Simulation summary

With DFT (PBEsol), we obtain for Cu2RhPt (I4/mmm) a ΔEf of 0.03 eV atom⁻¹.